Simulation summary

Y2MgIn3 (space group Fmmm) by DFT-r2SCAN → formation energy -0.53 eV per atom
Pt5InGe (space group P4/mmm) by DFT-r2SCAN → formation energy -0.45 eV per atom
CaBiCuS3 (space group P21/m) by DFT-r2SCAN → formation energy -1.00 eV per atom
Y3Au4Zn7 (space group C2/m) by DFT-r2SCAN → formation energy -0.58 eV per atom
Pd8CuAg2 (space group C2/m) by DFT-r2SCAN → formation energy -0.03 eV per atom
RbPrW2O8 (space group C2/c) by DFT-r2SCAN → formation energy -2.74 eV per atom
Pd5Pt2Zn2 (space group Cc) by DFT-r2SCAN → formation energy -0.29 eV per atom
LaCoGa2 (space group Cmcm) by DFT-r2SCAN → formation energy -0.45 eV per atom
Sc4ZrNi (space group P4/mmm) by DFT-r2SCAN → formation energy -0.11 eV per atom
GaV2Te4 (space group C2/m) by r²SCAN+rVV10 → formation energy -0.43 eV per atom
K2Tb2ZrSe6 (space group C2/m) by r²SCAN+rVV10 → formation energy -1.91 eV per atom
VNiPt2 (space group Pmmn) by DFT-r2SCAN → formation energy -0.50 eV per atom